crystal, symmetry, system, method, remark, result
monoclinic hafnium(IV) oxide, -, "Ir_i, charge 0, spin 1/2, about C1 symmetry, nucleus: O with 1 Ir at 2.07 Å and 3 Hf at 2.15 to 2.20 Å, 2.07 Å from the atom with the most spin", r2SCAN on HSE06 geometries, this charge is never the stable one, quadrupolar coupling constant χ of oxygen-17 -4.84 MHz; atomic spin population (Voronoi partitioning) 0.007 electrons
Al7BN8, Cm, "vanadium-on-B substitution, alloy with an ordered atomic arrangement", hybrid DFT (HSE06), less sure for a partly filled d or f shell; the host's gap may be too narrow; this method missed its lab check, (+2/+1) double donor level above the valence band 1.06 eV; (+2/+1) double donor level below the conduction band 3.99 eV; (+1/0) donor level above the valence band 1.88 eV; (+1/0) donor level below the conduction band 3.17 eV; (0/−1) acceptor level above the valence band 4.00 eV; (0/−1) acceptor level below the conduction band 1.04 eV
the reaction MoCp(NO)* → Mo(Cp)* + NO* on Mo(111), -, -, RPBE//rev-vdW-DF2, this method puts whole depositions too far uphill, "reaction energy relative to isolated adsorbed species, without coadsorbate interactions -0.93 eV"
"TaSi2(10-12) surface reaction SiH2Cl2* → SiH2Cl* + Cl* (Si-terminated slab, 11.8 at./nm² of preadsorbed Si)", -, 1.53 nm² surface supercell, r2SCAN+rVV10//rev-vdW-DF2, not checked against measurements, "reaction energy relative to isolated adsorbed species, without coadsorbate interactions -1.23 eV"
reaction Ni(PF3)* → Ni* + PF3* on Ni-terminated δ-Ni2Si(100) (axes b < a < c) precovered with 8.6 SiCl per nm², -, 1.05 nm² surface supercell, RPBE//rev-vdW-DF2, "the layer rearranges into a higher form than its reference, and a lower one may exist; the layer has a lower arrangement that the search missed", activation energy from the adsorbed reactant 0.11 eV
the aqueous reaction Si(OH)2(NH2)(NHSiH3) + H2O2 → SiH3(NH2) + Si(OH)2(NH2)(OOH), -, "undissociated molecules at 1 mol/L in pure water, no explicit solvent", ωB97M-V/SMD//B3LYP-D4, checked against only a few measurements, ΔG of reaction (25 °C) -18.3 kJ mol⁻¹; ΔE_elec of reaction -13.6 kJ mol⁻¹
Si-terminated Mo3Si(110) with one Mo atom 2.4 Å below the surface replaced by Ir, -, -, RPBE on rescaled rev-vdW-DF2 geometries, the same calculation in rev-vdW-DF2 missed its lab check on pure metals, "Ir_Mo defect formation energy with chemical potentials from solid Ir and solid Mo 0.40 eV; seg. energy (ref. like site at depth 4.1 Å, negative favors this site) -0.29 eV"
"bare TiN(111), ending in Ti", -, "etch step CH3F(g) → CH3 (on 3 Ti) + F (on 3 Ti) (CH3F breaking its C-F bond), 0.93 nm² cell", r2SCAN+rVV10, not checked against measurements; its electronic state is in doubt; r2SCAN+rVV10's magnetism here may be an artefact, adsorption energy before reaction (negative if bound) -0.52 eV; E(product) − E(separated reactants) -4.73 eV